Formula	Symmetry	Theory	Remark	Result
MgSn2ZnTe4	C2/m	r2SCAN	-	DOS within ~0.2 eV of E_F 0.154 states/eV per atom
tetragonal Cd3FeIr2	#123	LDA	not the ground state	DOS within ~0.2 eV of E_F 0.770 states/eV per atom; electron spin polarization in an energy window around E_F -58.79 %; largest single-site spin moment (m_max) 2.509 μB
orthorhombic C4NbTaTi2	#47	AM05	-	DOS within ~0.2 eV of E_F 0.316 states/eV per atom
hexagonal nickel monoboride	#194	r2SCAN	-	DOS within ~0.2 eV of E_F 0.531 states/eV per atom; avg. Fermi velocity v_F 4.060 10⁵ m/s; intraband plasma frequency ω_p (isotropic average) 6.261 eV; intraband plasma energy for polarisation parallel to the basal plane 6.367 eV; c-axis unscreened plasma energy 6.043 eV; product of resistivity and electron mean free path, averaged over directions 7.083 10⁻¹⁶ Ω m²